Simulation summary

crystal & space group & case & functional & mean electron mass [electron masses] \\
\hline
TiZr₃Ba₄O₁₂ & P4/mmm & at 2 GPa & PBEsol & 0.69 \\
Cd3Hg3SSe5 & P3m1 & - & M06-SX & 0.06 \\
SnSrOSe₂ & P2₁2₁2₁ & - & r²SCAN & 0.31 \\
ZnMgO₂ & P3m1 & +1.5% uniaxial strain along [11-20] & LDA+U & 0.28 \\